* Mo₃ReS₈ (space group Imm2, #44), (001) biaxial strain, ε = +2%: PBE+D3(BJ) volume 17.7 Å³/atom
* α-trigermanium tetranitride, (0001) biaxial strain, ε = +2%: PBEsol energy relative to the unstrained cell 10.86 meV/atom, mean in-plane stress, positive in tension 6.958 GPa
* Ta₅As₆ (space group P6₃/mcm, #193): PBE density 10.85 g/cm³, mean distance to the nearest neighbour 2.606 Å, lattice constant a 6.236 Å, lattice constant c 12.31 Å, mean distance from the As site to its 5 nearest neighbours 2.628 Å
* PtGe₃Se₂Te₂ (space group C2/m, #12): PBE (remark: doubtful: it includes the strain energy of another functional's geometry) formation energy -0.07 eV/atom
* Li₄ScCo₃O₈ (space group R3̄m, #166): PBE+U largest spin moment on one atom 0.000 μB
* HfTi₂Nb₂N₅ (space group R3m, #160), +1% uniaxial strain parallel to [0001]: MACE-MPA-0 (machine-learned potential) volume 10.6 Å³/atom
* Ba₂CuFe₂O₅ (space group Immm, #71): r2SCAN net magnetic moment 0.00 μB/atom
* ordered InTe₀.₅Se₀.₅ (space group R3m, #160): LDA (remark: doubtful) shear modulus (Hill average) 17.23 GPa, Young's modulus (Hill average) 44.08 GPa, elastic constant C11 65.79 GPa, elastic constant C12 23.12 GPa, elastic constant C13 19.91 GPa, elastic constant C33 47.01 GPa
* ordered BaHf₀.₅Zr₀.₅O₃ (space group P4/mmm, #123): PET-MAD-S 1.6+D3(BJ) (machine-learned potential) volume 14.6 Å³/atom
* CdZnSnO₄ (space group Pmc2₁, #26): PBEsol volume 11.9 Å³/atom
* ordered InSe₀.₈₇₅S₀.₁₂₅ (space group P3m1, #156), +1.5% [112̄0]/[0001] shear strain: PBE+D3(BJ) hole mass (harmonic mean over directions) 0.110 m_e, energy relative to the unstrained cell 0.211 meV/atom, shear stress 0.156 GPa
* TaNbCN (space group P6̄, #174), (112̄0) biaxial strain, ε = +1.5%: PW91 volume 12.3 Å³/atom
* ordered GaAs₀.₂₅Sb₀.₇₅ (space group Cm, #8), at 0.5 gigapascals: r2SCAN lattice constant a 14.06 Å, lattice constant b 4.252 Å, lattice constant c 7.352 Å, density 5.517 g/cm³, mean distance to the nearest neighbour 2.551 Å
* chalcopyrite copper aluminium ditelluride, -2.4% uniaxial strain parallel to [110]: PBEsol energy relative to the unstrained cell 3.525 meV/atom, uniaxial stress, positive in tension -1.731 GPa
* Ga₅AlP₆ (space group Pm, #6), (001) biaxial strain, ε = +1.5%: PET-OMat-S (machine-learned potential) energy relative to the unstrained cell 5.062 meV/atom, mean in-plane stress, positive in tension 2.530 GPa
* Si₈C₇Ge (space group P3m1, #156): rev-vdW-DF2 density of states within about 0.4 eV of the Fermi level 0.109 states/eV per atom
* PbCdTe₂ (space group Pmn2₁, #31): PBEsol (remark: doubtful) hole mass (harmonic mean over directions) 0.353 m_e
* CsRb₂Mn₂F₇ (space group I4/mmm, #139): PBE+U net magnetic moment 0.00 μB/atom
* ScInGa₂O₆ (space group Cm, #8), (001) biaxial strain, ε = -1%: PBE (remark: doubtful) hole mass (harmonic mean over directions) 4.103 m_e
* AuCdIn₈ (space group C222, #21): PET-OMat-S (machine-learned potential) formation energy -0.04 eV/atom
* SrPbHf2O6 (space group P4/mmm): vdW-DF-cx (remark: doubtful) hole mass (harmonic mean over directions) 1.814 m_e
* α-silver aluminium oxide, -3.6% [0001] uniaxial strain, lateral dimensions fixed: PET-OMat-S (machine-learned potential) lowest optical phonon at the zone centre (negative if imaginary) 92.71 cm⁻¹
* AgCuCl₂ (space group P3m1, #156), (0001) biaxial strain, ε = +2.4%: GFN1-xTB (tight binding) lowest optical phonon at the zone centre (negative if imaginary) 39.97 cm⁻¹
* manganese monoselenide (space group Fm3̄m, #225): HSE06 net magnetic moment 2.47 μB/atom